Simulation summary

At the PBEsol level, germanium-doped tetragonal-phase ZrO$_2$ (P42/nmc), doping level 6.25% of cation sites (ε$_{xx}$ = ε$_{yy}$ = -1% referred to the polar phase's (001) plane, this phase's own lowest-energy orientation, one SQS realization, Zr$_{30}$Ge$_2$O$_{64}$) (remark: the same calculation in r2SCAN+rVV10 missed its lab check) shows an energy above the polar Pca2_1 film of -12.5 meV per formula unit.
According to PBEsol, barium-doped tetragonal ZrO$_2$ (space group P42/nmc) with Ba on 3.12% of its cation sites and compensating vacancies on 1.56% of its O sites (ε$_{xx}$ = ε$_{yy}$ = -2% referred to the polar phase's (111) plane, this phase's own lowest-energy orientation, one SQS realization, Zr$_{31}$BaO$_{63}$) (remark: the same calculation in r2SCAN+rVV10 missed its lab check; the tetragonal cell is distorted, and is tetragonal only on average) has an energy above the polar Pca2_1 film of -4.6 meV per formula unit.
According to PBEsol, polar orthorhombic (Pca21) HfO$_2$ with Ca on 3.12% of the cation sites and compensating vacancies on 1.56% of the O sites (ε$_{xx}$ = ε$_{yy}$ = -2% referred to the polar phase's (001) plane, this phase's own lowest-energy orientation, one SQS realization, Hf$_{31}$CaO$_{63}$) (remark: not checked against measurements) has an energy above the polar Pca2_1 film of -24.1 meV per formula unit.
At the r2SCAN+rVV10 level, polar orthorhombic (Pca21) ZrO$_2$ with Ca on 3.12% of the cation sites and compensating vacancies on 1.56% of the O sites (ε$_{xx}$ = ε$_{yy}$ = -3% referred to the polar phase's (001) plane, this phase's own lowest-energy orientation, one SQS realization, Zr$_{31}$CaO$_{63}$) (remark: not checked against measurements) shows an energy above the polar Pca2_1 film of -61.4 meV per formula unit.
At the HSE06 on r2SCAN+rVV10 geometries level, t-Hf$_{0.5}$Zr$_{0.5}$O$_2$ (P42/nmc) (ε$_{xx}$ = ε$_{yy}$ = +1% referred to the polar phase's (001) plane, this phase's own lowest-energy orientation, one SQS realization, Hf$_{16}$Zr$_{16}$O$_{64}$) (remark: the same calculation in r2SCAN+rVV10 missed its lab check) shows an energy above the polar Pca2_1 film of 61.4 meV per formula unit.
According to r²SCAN, tetragonal (P42/nmc) HfO2 (clamped to the polar phase's (101) plane at -1% biaxial strain, in its own lowest orientation) (remark: the same calculation in r2SCAN+rVV10 missed its lab check) has an energy above the polar Pca2_1 film of 86.5 meV per formula unit.
According to HSE06 on r2SCAN+rVV10 geometries, monoclinic (P21/c) ZrO2 with Al on 6.25% of the cation sites and compensating vacancies on 1.56% of the O sites (clamped to the polar phase's (001) plane at -3% biaxial strain, in its own lowest orientation, one quasi-random Zr30Al2O63 cell) (remark: not checked against measurements) has an energy above the polar Pca2_1 film of -46.4 meV per formula unit.
According to LDA, polar orthorhombic (Pca21) ZrO2 with Ti on 6.25% of the cation sites (clamped to the polar phase's (001) plane at -3% biaxial strain, in its own lowest orientation, one quasi-random Zr30Ti2O64 cell) (remark: not checked against measurements) has an energy above the polar Pca2_1 film of -62.5 meV per formula unit.
At the r²SCAN level, monoclinic P21/c Hf$_{0.5}$Zr$_{0.5}$O$_2$ with 3.12% cation-site Mg doping and 1.56% of O sites vacant for charge compensation (ε$_{xx}$ = ε$_{yy}$ = +2% referred to the polar phase's (001) plane, this phase's own lowest-energy orientation, one SQS realization, Zr$_{16}$Hf$_{15}$MgO$_{63}$) (remark: not checked against measurements) shows an energy above the polar Pca2_1 film of -85.1 meV per formula unit.
At the LDA level, polar orthorhombic (Pca21) Hf0.5Zr0.5O2 with Sc on 6.25% of the cation sites and compensating vacancies on 1.56% of the O sites (clamped to the polar phase's (001) plane at +3% biaxial strain, in its own lowest orientation, one quasi-random Hf15Zr15Sc2O63 cell) (remark: not checked against measurements) shows an energy above the polar Pca2_1 film of -22.8 meV per formula unit.
According to LDA, antipolar orthorhombic (Pbca) Hf0.5Zr0.5O2 with Ti on 6.25% of the cation sites (clamped to the polar phase's (111) plane at 0% biaxial strain, in its own lowest orientation, one quasi-random Hf15Zr15Ti2O64 cell) (remark: not checked against measurements) has an energy above the polar Pca2_1 film of -13.4 meV per formula unit.
At the r2SCAN+rVV10 level, HfO$_2$ (Pca2₁) doped with Ce at 6.25% of the cation sublattice (ε$_{xx}$ = ε$_{yy}$ = +1% referred to the polar phase's (111) plane, this phase's own lowest-energy orientation, one SQS realization, Hf$_{30}$Ce$_2$O$_{64}$) (remark: not checked against measurements) shows an energy above the polar Pca2_1 film of 0.0 meV per formula unit.